| Formula | Space group | Theory | r2SCAN band gap before spin-orbit correction [eV] |
|---|---|---|---|
| MoTe2O7 | P21/c | r2SCAN | 3.16 |